Calculated properties

compound, case, method, remark, "Rh 3d5/2 BE (vs. E_F, one-point calibration to experiment) [eV]", ΔBE(Rh 3d5/2) vs. the substrate peak [eV]
adsorbate-free Rh (111) facet, "surface Rh atom (bonded to H and 9 Rh; level with the adsorbate-free surface's top heavy atom) beside the adsorbed product of the step Pt(MeCp)Me3 → Pt(MeCp)Me2* + Me*, areal coverage of 1.01 per square nanometer", PBEsol ΔSCF on r²SCAN+rVV10 geometries, "its lab check passed, but had no case like this; the product may have lower forms", 306.82, -0.39